PBEsol run on La2Rh3AuSb4 (P-4m2), neutral Rh-on-Sb antisite (site 3 of 3), 30-atom cell, from the pure elements finished: defect formation energy = 2.53 eV
PET-OMAD-S (machine-learned potential) run on hexagonal Ti₂SnN (No. 194) finished: average volume per atom = 14.0 Å³ per atom
r2SCAN run on orthorhombic CsLu₂Br₇ (No. 65) finished: calculated density = 4.957 g/cm³, mean distance to the closest neighbouring atom = 2.908 Å, unit-cell parameter a = 8.840 Å, b = 14.37 Å, lattice constant c = 5.497 Å, average bond length from Lu to its 7 closest atoms = 2.828 Å
r2SCAN run on orthorhombic Sr₂AgCu₃As₄ (No. 21) finished: DOS within ~0.4 eV of EF = 0.329 states/eV per atom